Simulation summary

- AcAl2Sn2 [I4/mmm]: r2SCAN volume 26.7 Å³/atom
- tetragonal Mn₃CuAl₄ [No. 139]: r2SCAN volume 13.6 Å³/atom
- cubic YMgAu₂ [No. 225]: r2SCAN shear modulus 18 GPa, Young's modulus 50 GPa
- Ti2WB6 [P6/mmm]: r2SCAN formation energy -0.82 eV/atom
- CdZrF6 [Fm-3m]: r2SCAN calculated band gap 6.84 eV
- cubic CsAsF₆ [No. 216]: r2SCAN electronic permittivity by r2SCAN 1.63
- orthorhombic KCaSiB₇ [No. 26]: r2SCAN shear modulus 94.7 GPa, Young's modulus 226 GPa
- tetragonal ZrCoGeH [No. 129]: r2SCAN shear modulus 101 GPa, Young's modulus 250 GPa
- monoclinic FeCoB₄ [No. 11]: PBE formation energy -0.20 eV/atom
- Rh3Be4 [R-3]: the RPA on formation and cohesion (on PBEsol's orbitals) formation energy by the RPA -0.63 eV per atom, cohesive energy by the RPA 4.77 eV per atom
- orthorhombic KCo₄S₄ [No. 65]: r2SCAN volume 20.6 Å³/atom
- trigonal Mn₃Fe₂Co [No. 156]: r2SCAN largest atomic moment 3.69 μB, magnetisation 0.05 T, size of the spin polarisation at Fermi level 5 %
- MnFeCo2 [Fm-3m]: r2SCAN shear modulus 125 GPa, Young's modulus 310 GPa
- hexagonal Ho₆Ir₂Cd [No. 174]: r2SCAN density 10.74 g/cm³, energy above competing phases 80 meV/atom, states at Fermi level 1.07 per eV per atom
- HeCoF3 [I4/mcm], transition: Néel: PBE+U linear response, mean field mean-field Néel temperature by linear response 699 K
- tetragonal Ag₂AuIn₄Sn₂ [No. 139]: r2SCAN calculated band gap 0.00 eV
- hexagonal Ba₂TaMoO₆ [No. 194]: r2SCAN volume 14.0 Å³/atom
- orthorhombic Y₆Se₁₁ [No. 21]: r2SCAN volume 23.7 Å³/atom
- tetragonal MgNi₄As₂ [No. 136]: r2SCAN calculated band gap 0.00 eV
- monoclinic MgBe₅P₄ [No. 14]: r2SCAN density 2.33 g/cm³, energy above competing phases 8 meV/atom, cohesive energy 3.87 eV/atom
- SnClF [R-3]: r2SCAN+rVV10 magnetic moment 0.00 μB/atom
- cubic CsAgCl₃ [No. 221]: r2SCAN+rVV10 density 4.34 g/cm³, energy above competing phases -39 meV/atom, cohesive energy 2.99 eV/atom, states at Fermi level 0.25 per eV per atom
- tetragonal Rb₅K₂Te₃ [No. 139]: r2SCAN+rVV10 density 2.81 g/cm³, cohesive energy 2.40 eV/atom, states at Fermi level 0.088 per eV per atom
- monoclinic AgCrF₅ [No. 15]: r2SCAN+U volume 14.0 Å³/atom